Computed values

DFT-r2SCAN run on TiNb2Ni3Cu3Al3 (#44) finished: average distance from Nb to its 8 nearest neighbors = 2.606 angstrom
DFT-r2SCAN run on NbV2W9 (Immm) finished: average distance from Nb to its 8 nearest neighbors = 2.749 angstrom
DFT-r2SCAN run on Nb2V3W3 (#65) finished: average distance from Nb to its 8 nearest neighbors = 2.717 angstrom
DFT-r2SCAN run on Y2Ta3NbGe4 (C222) finished: average distance from Nb to its 8 nearest neighbors = 2.762 angstrom
DFT-PBEsol run on TaNb2W6Al3 (#71) finished: average distance from Nb to its 8 nearest neighbors = 2.733 angstrom